First-principles data

When triclinic C₄H₄GaI₃N₂ (P1̄, #2) is calculated with optPBE-vdW (remark: doubtful), the hole mass (harmonic mean over directions) is 2.245 m_e. We ran DFT-LDA on rhombohedral magnesium cadmium zinc oxide (MgCdZn₂O₄) (R3m, #160) and found that its hole mass (harmonic mean over directions) is 0.516 m_e.